DFT results

According to LAK on r²SCAN geometries, an O atom (bonded to 2 In and 1 Ga; to 3 In and 1 Ga without the defect; 3.90 Å from the defect) at interstitial H (charge +1; as a hydroxyl; nearest metals Ga at 2.4 Å, Ga at 2.5 Å, In at 2.5 Å, In at 2.6 Å and Zn at 3.3 Å) in InGaZnO4 in the amorphous state (remark: such values missed their lab check; a learned potential made the glass) has an oxygen-17 quadrupolar coupling C_Q of -2.89 MHz.